First-principles data

LAK on r2SCAN geometries run on non-crystalline In–Ga–Zn oxide with [In]:[Ga]:[Zn] = 1:4:1, Ga atom (bonded to 5 O; 3.25 Å from the defect) at interstitial H (charge +1; as a hydroxyl; nearest metals Zn at 2.5 Å, Ga at 2.6 Å, In at 2.6 Å, Ga at 2.8 Å and Ga at 2.8 Å) (remark: such values missed their lab check; a learned potential made the glass; includes a lasting rearrangement of the glass) finished: quadrupole interaction constant C_Q of the ⁷¹Ga nucleus = -37.6 MHz